DFT results

- HfZr2Ru3 [P4/mmm]: DFT (PBEsol) DOS near E_F (about ±0.4 eV) 0.335 states/eV per atom
- Ag2CaGeS4 [I222], (100) surface, 10.2 Å slab: DFT (PBEsol) calculated band-gap energy 0.9 eV
- NiTeO4 [Imma], (110) surface, 8.5 Å slab: PBEsol+DMFT (remark: not the ground state) largest long-lived d-shell local moment in the paramagnetic state 1.131 Bohr magnetons, largest instantaneous d-shell moment m_inst 1.446 Bohr magnetons
- BaHOBr [Pnma], (010) surface, 4.3 Å slab: HSEsol+SOC CBM depth below vacuum 1.8 eV
- MgRb2CsBr5 [Immm]: DFT (PBEsol) electron band mass 0.35 m₀
- LaZn2Al2 [I4/mmm], Hg substituting for Al, 1 in 10: HISS DOS near E_F (about ±0.4 eV) 0.270 states/eV per atom
- Cu5Mg [C2/m], (100) surface, 15.5 Å slab: SG4 DOS near E_F (about ±0.2 eV) 0.302 states/eV per atom
- Sc5Te3 [P-31m]: TM DOS near E_F (about ±0.4 eV) 0.870 states/eV per atom
- ZnCu2GeTe4 [I-42m], zinc-site vanadium, sublattice concentration 1/5: r2SCAN+D3(BJ) (remark: doubtful) energy of substitution 0.7 eV
- oP10-FeB4, iron-site nickel, sublattice concentration 1/8: r2SCAN+rVV10 DOS near E_F (about ±0.4 eV) 0.313 states/eV per atom
- CaLaPd4Ga2 [P-6m2], (11-20) surface, 8.7 Å film: r2SCAN meta-GGA specific surface energy 1.1 J/m^2
- Ag2SrLi2P2 [R-3m], (10-11) surface, 11.0 Å slab: rev-vdW-DF2 ionisation energy 3.7 eV
- ordered Sc0.625In0.375N [Pmmm], neutral scandium monovacancy (site 2 of 2), 32-atom supercell, elemental reference states: DFT (PBEsol) formation energy E_f 9.3 eV
- W3AgRh8 [P1], far pair: DFT (PBEsol) E_int of the pair (< 0 for attraction) 0.031 eV
- PtEuGe3 [I4mm], (100) surface, 6.7 Å slab: HSE06 hybrid DFT calculated band-gap energy 0.0 eV
- UHfN2 [P4/mmm]: r2SCAN meta-GGA cell volume per atom 13 Å3/atom